With PBEsol (partly with r²SCAN force constants) + T-matrix and Boltzmann transport, we obtain for platinum incorporated on the carbon sublattice in 4H-SiC (defects of charge +2 on quasi-cubic C sites of the 4H lattice, mean over crystal directions, ignoring scattering by free carriers) (remark: the same calculation in r2SCAN missed its lab check on dopants that give free carriers; the defect's scattering is probably a little low; from a small supercell, whose images affect the defect strongly) a lattice heat conductivity for 1 × 10¹⁷ defects per cubic centimetre at 300 K of 420 W/m·K, a κ_L at 300 K with 1 × 10¹⁸ defects/cm³ of 391 W/m·K, a 300 K lattice thermal conductivity at a defect density of 1E19 cm-3 of 283 W/m·K and a κ_latt(300 K) at a defect concentration of 1×10²⁰ cm⁻³ of 109 W/m·K.